Computed values

compound; system; functional; remark; result
bare ruthenium(0001); "reaction C4H11OSi* + H2 → SiMe3(OMe) + H* at a full inhibitor layer of methoxytrimethylsilane (bound by SiMe3(OMe) → SiC4H11O* + ½ H2; 2.5 per nm²), 1.57 nm² supercell, gas pressure 10 Pa"; transition-state theory on rev-vdW-DF2//r²SCAN+rVV10; "r2SCAN+rVV10 missed its lab check on layers' densities and losses; a barrierless path may exist; a higher saddle may lie on the way; some of the layer's molecules broke further as it was packed; the loss may only thin the layer"; "log10 of the net rate per site in s⁻¹, ignoring competing reactions (150 °C) 0.1; log10 of the net rate per site in s⁻¹, ignoring competing reactions (250 °C) 1.2; log10 of the net rate per site in s⁻¹, ignoring competing reactions (350 °C) 1.6; log10 of the net rate per site in s⁻¹, ignoring competing reactions (450 °C) 1.9"
bare copper(111); "reaction Hf(NMe2)4 → Hf(NMe2)3* + NMe2* (Hf(NMe2)4 = tetrakis(dimethylamido)hafnium) at a full inhibitor layer of butanoic acid (bound by nPrCOOH → C4H7O2* + ½ H2; 6.1 per nm²), 1.48 nm² supercell, gas pressure 10 Pa"; transition-state theory on optB88-vdW//r²SCAN+rVV10; "not checked against measurements; a lower path may exist; a structure isn't fully relaxed; from a constrained structure, not a true saddle; the final products' energy is unknown; the inhibitors move aside, over an unknown barrier; with estimated vibrations"; "log10 of the net rate per site in s⁻¹, ignoring competing reactions (150 °C) -71.2; log10 of the net rate per site in s⁻¹, ignoring competing reactions (250 °C) -58.6; log10 of the net rate per site in s⁻¹, ignoring competing reactions (350 °C) -50.1"
bare tungsten(110); "reaction C8H18O3P* + H2 → OctPO3H2 + H* at a full inhibitor layer of octylphosphonic acid (bound by OctPO3H2 → PC8H18O3* + ½ H2; 5.4 per nm²), 1.48 nm² supercell, gas pressure 10 Pa"; transition-state theory on r²SCAN+rVV10; "this method missed its lab check on layers' densities and losses; the loss may only thin the layer"; "log10 of the net rate per site in s⁻¹, ignoring competing reactions (150 °C) -21.5; log10 of the net rate per site in s⁻¹, ignoring competing reactions (250 °C) -14.8; log10 of the net rate per site in s⁻¹, ignoring competing reactions (350 °C) -10.3; log10 of the net rate per site in s⁻¹, ignoring competing reactions (450 °C) -7.1"
amorphous HfO2 with 6.7 OH/nm²; "reaction [C8H17O3P]H* + Hf(NMe2)4 → [C8H17O3P]Hf(NMe2)3* + HNMe2 (Hf(NMe2)4 = tetrakis(dimethylamido)hafnium) at a full inhibitor layer of octylphosphonic acid (bound by OctPO3H2 + OH* → PC8H17O3* + H* + H2O; 5.0 per nm²), 1.19 nm² supercell, gas pressure 10 Pa"; transition-state theory on HSE06-D3(BJ)//r²SCAN+rVV10; "not checked against measurements; from a constrained structure, not a true saddle; one patch of a glass that a learned potential made; the final products' energy is unknown; the reference layer relaxed to a lower form; with estimated vibrations"; "log10 of the net rate per site in s⁻¹, ignoring competing reactions (150 °C) -92.2; log10 of the net rate per site in s⁻¹, ignoring competing reactions (250 °C) -76.1; log10 of the net rate per site in s⁻¹, ignoring competing reactions (350 °C) -65.1"
amorphous SiO2 with 4.1 OH/nm²; "reaction O-[C3H9Si]* + Mo(MeCp)(CO)2(NO) → O-Mo(CO)2(NO)* + [C3H9Si]MeCp (Mo(MeCp)(CO)2(NO) = dicarbonyl(methylcyclopentadienyl)(nitrosyl)molybdenum) at a full inhibitor layer of (dimethylamino)trimethylsilane (bound by SiMe3(NMe2) + H* → SiC3H9* + C2H7N; 2.8 per nm²), less one molecule per cell,, 1.45 nm² supercell, gas pressure 10 Pa"; transition-state theory on rev-vdW-DF2//r²SCAN+rVV10; "not checked against measurements; a higher saddle may lie on the way; an unconfirmed saddle; one patch of a glass that a learned potential made; the slab has a lower form; with estimated vibrations"; "log10 of the net rate per site in s⁻¹, ignoring competing reactions (150 °C) -38.9; log10 of the net rate per site in s⁻¹, ignoring competing reactions (250 °C) -31.7; log10 of the net rate per site in s⁻¹, ignoring competing reactions (350 °C) -26.8"
bare TiN(100); "reaction C2H6ClSi* → CH3* + CH3ClSi* at a full inhibitor layer of dichlorodimethylsilane (bound by SiMe2Cl2 → SiC2H6Cl* + Cl*; 1.7 per nm²), 1.78 nm² cell"; transition-state theory on optB88-vdW//r²SCAN+rVV10; "r2SCAN+rVV10 missed its lab check on layers' densities and losses; faster ways of decomposing weren't searched; the product can fall back, so it assumes a further step that takes 1 s; the products may lie far above their lowest places; with estimated vibrations"; "log10 of the net rate per site in s⁻¹, ignoring competing reactions (150 °C) -15.2; log10 of the net rate per site in s⁻¹, ignoring competing reactions (250 °C) -12.4; log10 of the net rate per site in s⁻¹, ignoring competing reactions (350 °C) -10.4; log10 of the net rate per site in s⁻¹, ignoring competing reactions (450 °C) -9.0"